Simulation summary

Task: estimate the r2SCAN meta-GGA result for a Pb dopant on an In site in monoclinic intermetallic Ag3In in C2/m, No. 12 (1 in 8).
Answer: substitution energy 0.67 eV

Task: estimate the SevenNet-0 (machine-learned potential) result for a Cl dopant on an O site in tetragonal silver zinc aluminum oxide AgZn2AlO4 in I-42m, No. 121 (1 in 20).
Answer: substitution energy 1.74 eV

Task: estimate the rev-vdW-DF2 result for B substituting for C in Hf4AuC2S in P-6m2 (1 in 8) (remark: doubtful: it includes the strain energy of another functional's geometry).
Answer: substitution energy 0.89 eV

Task: estimate the r2SCAN+D3(BJ)-ATM result for an Ag dopant on a Pt site (site 1 of 4) in trigonal intermetallic Pt2Cu in P3m1, No. 156 (1 in 24).
Answer: substitution energy 0.49 eV

Q: What does PET-OMAD-S (machine-learned potential) give for Pb substituting for Ag in AgAu2InSb2 in P-4m2 (1 in 4)?
A: The substitution energy is 0.00 eV.

Q: What does DFT-LDA give for a Mg dopant on a Na site (site 1 of 2) in rhombohedral sodium lead cadmium chloride Na2PbCdCl6 in R3, No. 146 (1 in 8) (remark: doubtful: it includes the strain energy of another functional's geometry)?
A: The substitution energy is 1.17 eV.

Task: estimate the MACE-MPA-0 (machine-learned potential) result for a Se dopant on a S site (site 1 of 2) in monoclinic gold silver sulfide AuAgS4 in P2/c, No. 13 (1 in 16).
Answer: substitution energy -0.05 eV

Task: estimate the mBEEF result for a Mg dopant on a Ti site in B11 AgTi (1 in 16) (remark: doubtful: it includes the strain energy of another functional's geometry).
Answer: substitution energy 0.65 eV

Task: estimate the HSE06 hybrid DFT result for Sr substituting for Sc (next to 2 As, 3 P and 1 Sb) in Sc6P3As2Sb in P-1 (1 in 18).
Answer: substitution energy 1.88 eV

Task: estimate the DFT (PBEsol) result for a Hg dopant on a Ga site in orthorhombic intermetallic Mn2Zn5Ga in Pbam, No. 55 (1 in 4).
Answer: substitution energy 1.01 eV

Q: What does r2SCAN+SOC give for Hf substituting for Sr in Ba3Sr2In4 in P-3m1 (1 in 8) (remark: doubtful: it includes the strain energy of another functional's geometry)?
A: The substitution energy is 1.85 eV.

Q: What does SevenNet-l3i5 (machine-learned potential) give for a Si dopant on a C site in tetragonal titanium niobium carbide TiNb4C4 in I4/m, No. 87 (1 in 16)?
A: The substitution energy is 1.93 eV.

Q: What does MACE-MPA-0 (machine-learned potential) give for a Ga dopant on a Fe site (site 3 of 5) in monoclinic intermetallic Fe5Co3Pt8 in Pm, No. 6 (1 in 10)?
A: The substitution energy is -0.63 eV.

Task: estimate the PET-MAD-S 1.6 (machine-learned potential) result for a N dopant on a C site (site 2 of 7) in monoclinic C7GeSi6Sn2 in Cm, No. 8 (1 in 14) (remark: doubtful: the cell isn't fully relaxed).
Answer: substitution energy -0.83 eV

Task: estimate the optB88-vdW result for a Cl dopant on an O site (3-fold site) in orthorhombic CuGeO3 (1 in 24) (remark: not the ground state; doubtful: it includes the strain energy of another functional's geometry).
Answer: substitution energy 0.82 eV

Q: What does HSE06 hybrid DFT give for a Be dopant on an Al site in orthorhombic AlAs5BGa3 in Imm2, No. 44 (1 in 5) (remark: doubtful: it includes the strain energy of another functional's geometry)?
A: The substitution energy is 1.06 eV.